Calculated properties

compound  space group  system  method  remark  result
substrate-free TiO2 film (tetragonal rutile, P42/mnm) with (110) orientation and 4 layers of cations  -  2×1 cell, with 2 H2O taken up on each face per 38 Å² cell  r²SCAN+rVV10  not checked against measurements  diagonal component of the surface stress tensor along the 5.90 Å cell edge (tension positive) 1.07 N/m; surface stress perpendicular to the 5.90 Å cell edge (tensile positive) 1.73 N/m; absolute shear surface stress along the 5.90 Å lattice vector 0.08 N/m
SiHF3 adsorbate on Si-terminated RhSi(011) with the MnP structure (lattice axes b < a < c)  -  -  detailed balance with unit sticking on r²SCAN+rVV10//rev-vdW-DF2  the same calculation in rev-vdW-DF2 missed its lab check on binding energies  common logarithm of the desorption rate coefficient k_des in s⁻¹ at 200 °C 12.3; common logarithm of the desorption rate coefficient k_des in s⁻¹ at 300 °C 12.7; common logarithm of the desorption rate coefficient k_des in s⁻¹ at 400 °C 12.9
SiF2 adsorbed on Si-terminated t-WSi2(112)  -  -  r²SCAN+rVV10//rev-vdW-DF2  the same calculation in rev-vdW-DF2 missed its lab check on binding energies  harmonic Gibbs free energy of adsorption at 10 Pa and 200 °C -1.01 eV; harmonic Gibbs free energy of adsorption at 10 Pa and 300 °C -0.76 eV; harmonic Gibbs free energy of adsorption at 10 Pa and 400 °C -0.50 eV
W on Al's site in a stack of amorphous Al2O3 between W(110) electrodes with 6.2 more O per nm²  -  2.4 Å from the electrode's outer plane at interface 1, at a site bonded to 4 O, 8.8×10¹³ per cm²  DFT (PBEsol)  one site in one model; includes another atom's leaving its site; another form of the defect shifts it differently; only its sign was checked against measurements  change in n-type Schottky barrier height, ΔSBH_n (positive with rising EWF) 0.75 eV
gaseous RuCl2(CO)3  -  10 Pa in 100 Pa of N2  unimolecular rate theory on ωB97M-V//PBE0-D3(BJ)  this method missed its lab check on main-group rates; faster routes may be missing  log₁₀ k_uni,tot (s⁻¹), upper bound for one-step decomposition at T = 100 °C 6.9; log₁₀ k_uni,tot (s⁻¹), upper bound for one-step decomposition at T = 200 °C 6.9; log₁₀ k_uni,tot (s⁻¹), upper bound for one-step decomposition at T = 300 °C 6.8; log₁₀ k_uni,tot (s⁻¹), upper bound for one-step decomposition at T = 400 °C 6.8
gas-phase electron-impact dissociative ionization HfCl + e⁻ → Cl⁺ + Hf + 2e⁻  -  -  CCSD(T)//ωB97X-D3(BJ)  not checked against measurements; an atom's spin-orbit lowering may be too small  Eth (thermochemical, 0 K) 18.01 eV
clean (0001) surface of cobalt  -  O atom (bonded to Mo, and to 3 Co of the surface) of intact adsorbed MoO2Cl2, coverage 1.19 per nm²  PBEsol ΔSCF on r²SCAN+rVV10 geometries  its lab check passed, but had no case like this; partly dissociated, with a bond stretched by over 18%; at best metastable, as a reacted form is lower  O 1s binding energy (referenced to the Fermi level, calibrated to one measured line) 530.76 eV
H-terminated Si(111) with one H per top-layer Si atom  -  etch step (*Si)SiBr3 + Br(g) → *Si• + SiBr4(g) (Br• breaking the last Si-Si back bond), 1.15 nm² cell  rev-vdW-DF2//r²SCAN+rVV10  not checked against measurements; its electronic state is in doubt  product desorption energy 0.39 eV
a-SiO2/a-InGaZnO4 stack  -  O atom (bonded to 2 Si at 1.64 to 1.66 Å and 1 In at 2.43 Å; 5.4 Å from the defect's centre; 3.0 Å into the amorphous SiO2 from the interface) at an O vacancy (charge 0; 1.3 Å into the amorphous InGaZnO4 from the interface) in a stack  HSE06 hybrid DFT  one small model of the interface; includes a wider rearrangement of the stack  IAO partial charge on O in the ground state -0.89 e
GaN(0001) with a mixed termination of 75% Ga–NH2 and 25% Ga–NH3, after F replaces 8.6 × 10¹⁴ NH2 per cm²  -  removal of one surface atom as GaF3(g), 1.05 nm² cell  r²SCAN+rVV10  not checked against measurements; an upper bound; the polar slab has an unscreened field  minimum removal energy over the sites sampled, any ligands coming from the surface 7.28 eV
amorphous In-Ga-Zn oxide (In:Ga:Zn = 2:2:1)  -  Zn atom (bonded to 5 O; 2.95 Å from the defect) at interstitial H (charge -1; as a hydroxyl; nearest metals Zn at 2.5 Å, In at 2.7 Å, In at 2.8 Å, Ga at 2.9 Å and Zn at 2.9 Å)  HSE06 on r²SCAN geometries  such values missed their lab check; a learned potential made the glass; it may ionize in a larger cell; metals trap two of the electrons, and in HSE06 such forms are almost never as stable as charge +1; includes a lasting rearrangement of the glass  ⁶⁷Zn quadrupolar coupling constant C_Q -27.3 MHz
clean (111) surface of iridium  -  Ga atom (bonded to 3 C) of intact adsorbed GaMe3, coverage 0.98 per nm²  r²SCAN+rVV10  at best metastable, as a reacted form is lower  length of the shortest gallium–carbon bond 1.95 Å; maximum Ga–C bond length 2.00 Å; z coordinate relative to the highest non-hydrogen atom of the slab without adsorbate 4.2 Å
adsorbed AsCl3 on alpha-cristobalite SiO2(101), 4.9 single SiOH/nm²  -  coverage 0.61 per nm², intact  r²SCAN+rVV10  -  q_ads (Bader, net) 0.00 e; E_vac(after adsorption) − E_vac(before adsorption) 0.23 eV
CH3C(C)CC(CH3)CO adsorbate on Ru(10-11)  -  -  r²SCAN+rVV10//rev-vdW-DF2  the same calculation in rev-vdW-DF2 missed its lab check  E_f [CH4(g)/H2O(g)/H2(g) reference] 5.58 eV
amorphous phase of In-Ga-Zn-O with 1:2:1 cation stoichiometry  -  Zn atom (bonded to 4 O at 1.97 to 2.04 Å), defect-free, quenched sample 2  LAK on r²SCAN geometries  such values missed their lab check; a learned potential made the glass  ⁶⁷Zn quadrupolar coupling constant C_Q 19.9 MHz
Sb-substituted wurtzite GaN (25% cation-site substitution)  -  stress-free, one quasi-random Ga36Sb12N48 cell, single domain  r²SCAN+rVV10  this method missed its lab check  piezoelectric charge constant d31 1.9 pm/V; piezoelectric charge constant d15 -4.7 pm/V
HexSH adsorbed on amorphous Si3N4 with 4.3 NH2 and 4.3 NH per nm²  -  coverage 0.86 per nm², intact  RPBE-D3//r²SCAN+rVV10  not checked against measurements; one small patch, and a learned potential made the glass; the surface is metastable, as it has a lower form  Ead (negative values indicate attraction to the surface) -0.87 eV
the reaction AlBr2I* → AlBrI* + Br* on Al/Sc-terminated Al3Sc(111)  -  -  harmonic transition-state theory on RPBE//rev-vdW-DF2  -  log10 k_fwd (s⁻¹) at 200 °C 9.1; log10 k_fwd (s⁻¹) at 300 °C 9.7; log10 k_fwd (s⁻¹) at 400 °C 10.1; log10 of the reverse rate coefficient in s⁻¹ per surface site at 300 °C, for unit coverages of the reacting species 8.5; log10 of the reactive uptake coefficient per gas-surface collision at T = 300 °C 0.0
amorphous phase of In-Ga-Zn-O with 1:1:2 cation stoichiometry  -  O atom (bonded to 1 Ga and 2 Zn at 1.80 to 1.95 Å), defect-free, quenched sample 4  LAK on r²SCAN geometries  such values missed their lab check; a learned potential made the glass  ¹⁷O quadrupole coupling constant (C_Q) 4.72 MHz
cubic InP  F-43m, No. 216  in shear on (110) along [001], other stresses relaxed  r2SCAN meta-GGA  -  bond distance r_In–P (bond with the largest elongation, shear strain 17.5%) 2.653 Å; bond distance r_In–P (bond with the largest elongation, shear strain 21%) 2.677 Å; bond distance r_In–P (bond with the largest elongation, shear strain 24.5%) 2.703 Å; bond distance r_In–P (bond with the largest elongation, shear strain 26.2%) 2.713 Å; bond distance r_In–P (bond with the largest elongation, shear strain 27.1%) 2.715 Å; bond distance r_In–P (bond with the largest elongation, shear strain 28%) 2.705 Å
an isolated pair of neutral Sn and Hg atoms  -  lowest electronic state found, relative to the separate atoms  scalar-relativistic PBE0  not checked against measurements  interaction energy at a separation of 0.9 Å 526.3 eV; interaction energy at a separation of 1 Å 336.1 eV; interaction energy at a separation of 1.1 Å 219.2 eV; interaction energy at a separation of 1.2 Å 143.7 eV; interaction energy at a separation of 1.3 Å 93.50 eV; interaction energy at a separation of 1.4 Å 60.68 eV
surface-bound SiBr2Cl2 on (210)-oriented TiSi (silicon termination, axial lengths b < c < a)  -  -  detailed balance with unit sticking on rev-vdW-DF2  this method missed its lab check on binding energies  common logarithm of the desorption rate coefficient k_des in s⁻¹ at 200 °C 9.8; common logarithm of the desorption rate coefficient k_des in s⁻¹ at 300 °C 11.0; common logarithm of the desorption rate coefficient k_des in s⁻¹ at 400 °C 11.8
Br-Ge(100) surface (2×1, 1 Br on each dimer atom)  -  etch step (*Ge)2(*GeBr)GeBr + HBr(g) → (*Ge)2GeBr2 + *GeHBr (HBr breaking the Ge-Ge dimer bond), 1.28 nm² cell  r²SCAN+rVV10  -  Ge-Br distance at the transition state (a bond that the reaction forms) 2.74 Å; Ge-H distance at the transition state (a bond that the reaction forms) 1.85 Å; scissile Br–H bond length in the transition structure 1.62 Å; scissile Ge–Ge bond length in the transition-state geometry 3.01 Å; lower bound on the imaginary frequency of the transition state 552 cm-1
bond scission of adsorbed CH3C(C)NCHC that gives CH2C(C)NCHC* and H* on nickel (111)  -  -  rev-vdW-DF2  not checked against measurements  reaction energy for separately adsorbed reactants and products 0.56 eV
tetragonal Hf2Si  I4/mcm, No. 140  -  r2SCAN meta-GGA  not checked against measurements  (ρ₀λ)_a, constant mean free path 31.7 ×10⁻¹⁶ Ω m²; ρ₀λ product along c (constant mean free path approximation) 11.9 ×10⁻¹⁶ Ω m²; orientation-averaged ρ₀λ figure of merit in the constant-mean-free-path approximation 20.4 ×10⁻¹⁶ Ω m²
cubic Rh  Fm-3m, No. 225  suspended (111)-oriented film, 0.66 nm in thickness,, 3 atomic layers, with 8 H atoms/nm² adsorbed in an ordered layer on the top face  PBEsol on rescaled r²SCAN geometries  functionals differ widely on its moments  maximum magnetic moment per atomic site 0.00 Bohr magnetons
Cu at the Σ9 (114)[1-10] symmetric tilt grain boundary in bcc Mo  -  substituting for Mo, 4.75 solute atoms per nm²  r2SCAN meta-GGA  -  shortest copper-molybdenum distance 2.49 Å; Bader charge of the Cu solute -0.63 e; solute-induced expansion normal to the boundary (relative to the clean boundary) -0.29 Å
fragmentation of a free Si(NH2) molecule into Si⁺ + NH2⁻ by inelastic electron scattering  -  -  CCSD(T)//ωB97X-D3(BJ)  not checked against measurements  Eth (thermochemical, 0 K) 11.73 eV
the gas-phase reaction BBr3(OMe2) → BBr3 + Me2O  -  -  a collision-limit estimate on r²SCAN-D4//PBE0-D3(BJ)  not checked against measurements; at the collision or kT/h limit  maximum possible log10 k∞ at 200 °C, k∞ in s⁻¹ 13.0; maximum possible log10 k∞ at 300 °C, k∞ in s⁻¹ 13.1
hydroxylated m-ZrO2(-111) slab carrying 4.5 bridging OH per nm²  -  reaction C4H9O2* + H2O → C4H10O2 + OH* at a full inhibitor layer of butanal (bound by butanal + H* → C4H9O*; 3.0 per nm²), 1.33 nm² cell, gas at 10 Pa  transition-state theory on HSE06-D3(BJ)//r²SCAN+rVV10  r2SCAN+rVV10 missed its lab check on layers' densities and losses; a higher saddle may lie on the way  Arrhenius activation energy at 250 °C, relative to the adsorbed state 1.25 eV; decadic logarithm of the rate coefficient in s⁻¹ for reaction out of the adsorbed state at 250 °C 0.4; log kb (base 10, backward reaction, s⁻¹) at 250 °C 10.4; log10 of the reactive uptake coefficient at 250 °C -11.2
clean NiSi(010) (Pnma setting, b the shortest axis)  -  reacted WOCl4 (split into Cl3OW (on Ni and Si) and Cl (on Si)), coverage 0.89 per nm²  r²SCAN on r²SCAN+rVV10 geometries  the thin slab distorts; the surface is metastable, as it has a lower form; other products may be lower  work function Φ of the adsorbate/substrate system 5.20 eV
La+W co-substituted Hf0.5Zr0.5O2 with the tetragonal P42/nmc structure (cation-site fractions: 12.5% La, 6.25% W)  -  stress-free, one quasi-random Hf13Zr13La4W2O64 cell  r²SCAN+rVV10  the tetragonal cell is distorted, and is tetragonal only on average  ECN of La 7.6; average bond length of La 2.431 Å; ECN of Hf 6.0; average bond length of Hf 2.102 Å; ECN of Zr 6.6; average bond length of Zr 2.157 Å